Calculated properties

## a-HfO2 (6.7 OH/nm²), reaction [C4H4N]* + HfCl4 → Cl* + [C4H4N]HfCl3 at a full inhibitor layer of pyrrole (bound by pyrrole + OH* → C4H4N* + H2O; 3.3 per nm²), less one molecule per cell,, 1.19 nm² supercell, gas pressure 10 Pa
transition-state theory on rev-vdW-DF2//r2SCAN+rVV10 results
remark: not checked against measurements; from a constrained structure, not a true saddle; one patch of a glass that a learned potential made; the products lie above the transition state; with estimated vibrations
Arrhenius activation energy of the reaction from the adsorbed state at 250 °C: 1.22 eV
log10 of the rate constant from the adsorbed state in s⁻¹ at 250 °C: 1.4
log10 γ (γ = reaction probability per collision) at 250 °C: 0.0